First-principles data

- Sc2InN3 (I4/mmm), +0.75% uniaxial strain along [110]: DFT-r2SCAN mean ε_trans -0.194 %
- TiSiC2 (P63mc), +1.6% uniaxial strain along [0001]: DFT-PBEsol mean ε_trans -0.428 %
- stishovite (SiO2) (P42/mnm), +4.5% uniaxial strain along [110]: DFT-PBEsol mean ε_trans -0.347 %
- Sr5Bi3 (P63/mcm), -0.75% uniaxial strain along [11-20]: DFT-PBEsol mean ε_trans 0.185 %
- V2CN (P-3m1), -1% uniaxial strain along [0001]: DFT-PBEsol mean ε_trans 0.287 %
- ZrWMo4N6 (P3m1), -1.2% uniaxial strain along [1-100]: DFT-PBEsol mean ε_trans 0.293 %
- h-BN, +1.6% uniaxial strain along [1-100]: rev-vdW-DF2 mean ε_trans -0.130 %
- HgZnS2 (P3m1), -2% uniaxial strain along [11-20]: DFT-PBE mean ε_trans 0.626 %
- RbBe2BO3F2 (R32), -2% uniaxial strain along [0001]: DFT-PBEsol mean ε_trans 0.153 %
- Mg4GeSiO8 (P3m1), -0.8% uniaxial strain along [0001]: DFT-r2SCAN mean ε_trans 0.203 %
- MnSnSe3 (R3), -1% uniaxial strain along [0001]: DFT-PBE mean ε_trans 0.190 %
- dhcp Ag, -0.75% uniaxial strain along [1-100]: DFT-PBEsol mean ε_trans 0.234 %
- VCoNiSi3 (R3m), +2.4% uniaxial strain along [0001]: DFT-r2SCAN mean ε_trans -0.560 %
- Pb7S4Se3 (R-3m), +0.75% uniaxial strain along [0001]: DFT-PBE mean ε_trans -0.247 %
- ilmenite-type MgSiO3, +1% uniaxial strain along [0001]: DFT-PBEsol mean ε_trans -0.128 %
- TaMo3S8 (P-6m2), +3% uniaxial strain along [0001]: r2SCAN+D3(BJ) mean ε_trans -0.076 %